Formula; Symmetry; Method; Remark; Calculated band-gap energy [eV]; experimental value
Cr₆GaSi; Pm3̄; DFT-r2SCAN; -; 0.00; -
CaRh₂GeSi; I4mm; DFT-HSE06; -; 0.00; -
BiScTe3; R3m; DFT-HSE06; -; 1.29; -
c-zirconia; -; DFT-HSE06; -; 4.98; band gap = 5.8 eV (cubic fluorite, indirect)
C₄H₈CaO₁₀P₂; P2/c; DFT-HSE06; -; 6.96; -
IrPd₂Zn₈; Immm; DFT-r2SCAN; -; 0.00; -
CsV(PO₄)₂; C2/m; DFT-HSE06; -; 2.28; -
RbAgSe3; C2/c; DFT-HSE06; -; 1.14; -
NaPtRhO₄; Imma; DFT-HSE06; -; 2.84; -
Ba₄PdSBr₂; P2/m; DFT-HSE06; -; 0.00; -
CsV₃O(PO₄)(P₂O₇)₂; Cm; DFT-HSE06; -; 2.37; -
Y2ZnAl3; P63/mmc; DFT-r2SCAN; -; 0.00; -
Sn₂AsP; Amm2; DFT-HSE06; -; 0.00; -
Ba₃V(BO₃)₃; R3̄; DFT-HSE06; -; 3.14; -
K₃PmTb₂Te₆; C2/m; r2SCAN+rVV10; 4f levels left out; 1.52; -
PtGe₂Te₂Se₂; C2/m; DFT-HSE06; -; 0.44; -
C₂₂H₂₆O₄; P1̄; DFT-HSE06; -; 3.60; -
K₂PdCl₄F₂; I4/mmm; DFT-HSE06; -; 2.34; -
Ba3In2O4S2; I4/mmm; DFT-HSE06; -; 1.29; -
KSrNb₂O₆F; Immm; DFT-HSE06; -; 3.40; -
RbCaCuF₆; Imma; DFT-HSE06; -; 3.59; -
CsInO₂; I4̄2d; DFT-HSE06; -; 3.37; -
CaCo₂; Fd3̄m; DFT-HSE06; -; 0.00; -
Tm₁₀S₁₉; P4₂/n; DFT-HSE06; 4f levels left out; 1.23; -